- InS [Pnnm], +1.5% uniaxial strain along [100]: TASK (remark: doubtful) hole mass (harmonic mean over directions) 0.832 m_e
- C4Se6 [P2_1/c, No. 14]: r2SCAN+D3(BJ) (remark: doubtful: it relaxed to a cell whose proportions differ from the given one's by over 8%) hole mass (harmonic mean over directions) 1.928 m_e
- CoCu2I4 [Fmm2, No. 42]: mBJ (remark: doubtful) hole mass (harmonic mean over directions) 1.251 m_e
- arsenic monosulfide (AsS) [C2/c, No. 15], P = 1.5 GPa: r²SCAN hole mass (harmonic mean over directions) 0.630 m_e